Calculated properties

Formula & Space group & System & Method & Mean atomic volume [A^3/atom] \\
\hline
CuPt-type In0.5Ga0.5P & - & - & PBEsol & 22.7 \\
GaBNP & P-6m2 & - & PBE+D3(BJ) & 14.8 \\
RuCo4Si10 & R-3m & -1.5% uniaxial strain along [0001] & PBE & 13.2 \\
AgLi2CuS2 & P-6m2 & - & PBEsol & 15.6 \\